DFT results

When La4BiAsSe2 (P2/m) is calculated with r2SCAN+rVV10, the average La Bader charge is 1.58 e, the average Bi Bader charge is -1.59 e, the average As Bader charge is -1.80 e and the average Se Bader charge is -1.47 e.